alpha-Al$_{2}$O$_{3}$, Va$_{Al}$–Ge$_{Al}$ complex
functional: HSE06 hybrid DFT
remark: Ge_Al–v_Al can rearrange into a lower defect; another spin is within 0.1 eV
net spin moment (charge +1): 1 μB
net spin moment (charge 0): 2 μB

TiGeVO6 (space group P42nm), (110) surface, ending in 3 O over Ti2Ge2V2O6, from the bulk band edges
functional: r²SCAN+U
ionization potential: 6.96 eV

Zr$_{5}$Sn$_{3}$N (space group P6$_{3}$/mcm), (0001)-oriented surface, outermost layer a half-occupied layer of Zr$_{2}$N, subsurface Zr$_{3}$Sn$_{3}$
functional: r2SCAN meta-GGA
outer atoms move out from slab middle (Zr): -0.01 Å
outer atoms move out from slab middle (N): -0.57 Å

rhombohedral Bi$_{2}$Se$_{3}$ (space group R$\bar{3}$m), Va$_{Bi}$ defect, in the growth limit that most favours this defect
functional: r²SCAN+rVV10 with HSE06 band edges
formation energy with Fermi level in mid gap: 1.10 eV